Q: What does LDA give for 2H-WSe2 (P63/mmc, hexagonal) (under +3% shear between [1-100] and [0001]) (remark: doubtful)?
A: The effective mass of electrons is 0.44 m_e.